Simulation summary

[PET-OMat-S (machine-learned potential)] Al₆Cu₂Ru in P3̄m1, copper-site palladium (PdCu), site fraction 1/8: substitution energy = -1.27 eV
[MACE-MPA-0 (machine-learned potential)] Lu2TaNbO8 in P2: bulk modulus = 112 GPa
[PET-OMAD-S (machine-learned potential)] Sn₆V₆Y in P6/mmm: volume = 18.0 Å³/atom
[r2SCAN+D3(BJ)] PtSe₈Sn₃ in P2/m, neutral interstitial lithium atom (Liᵢ), 24-atom host supercell: largest shift of a host atom = 0.165 Å
[PBEsol] Zn2SiO4 in Pbam: mean electron mass = 0.28 m_e
[rev-vdW-DF2] ordered Ge₀.₅Si₀.₅O₂(010) surface in Cmmm, 9.3 Å slab: electron affinity = 5.93 eV
[r2SCAN+D4] Cd₂S₄SeZn₃ in R3m, neutral selenium interstitial (Seᵢ), 40-site supercell, all Δμ = 0 relative to the elemental phases: defect formation energy = 1.99 eV
[PET-OMat-S (machine-learned potential)] Si3GeC2 in Pm: volume = 13.8 Å³/atom